{"formula": "beta-silicon nitride", "sg": "P63/m", "case": "-1% [0001] uniaxial strain", "xc": "GFN1-xTB (tight binding)", "strain energy Es [meV/atom]": 1.164, "uniaxial normal stress (compression negative) [GPa]": -3.303}
{"formula": "Bi2PbTe4", "sg": "I-4m2", "xc": "AM05", "average volume per atom [Å³ per atom]": 35.6}
{"formula": "HoCoCd2Ga3", "sg": "P-4m2", "case": "-3% biaxial strain in the (001) plane", "xc": "PBE", "strain perpendicular to the (001) plane [%]": 3.188}
{"formula": "ZrCuAl4", "sg": "Cmme", "xc": "PET-MAD-S 1.6 (machine-learned potential)", "G_VRH [GPa]": 18.61, "aggregate Young's modulus Y (VRH) [GPa]": 52.25, "Poisson's ratio (Voigt–Reuss–Hill average)": 0.404, "longitudinal wave speed cL in a polycrystal [km s⁻¹]": 5.226, "polycrystalline transverse sound velocity [km s⁻¹]": 2.100, "Debye temperature from elastic wave velocities [K]": 274.2}
{"formula": "ReMoS2Se2", "case": "nanosheet", "xc": "revPBE", "work function Φ [eV]": 4.24}
{"formula": "niobium digermanide", "sg": "I4/mmm", "xc": "PET-MAD-S 1.6 (machine-learned potential)", "average volume per atom [Å³ per atom]": 16.2}
{"formula": "Al2NiRu", "sg": "P4/mmm", "case": "-1% biaxial strain parallel to (001)", "xc": "PBE", "density of states N(E) averaged over approximately EF ± 0.2 eV [states/eV per atom]": 0.346, "⟨vF⟩ [10⁵ m/s]": 5.358}
{"formula": "ordered In0.5Ga0.5P", "sg": "P3m1", "case": "(0001) plane strained biaxially by +2.4%, remaining dimensions unchanged", "xc": "GFN1-xTB (tight binding)", "strain energy Es [meV/atom]": 13.40, "mean in-plane stress σ∥ (positive = tensile) [GPa]": 3.516}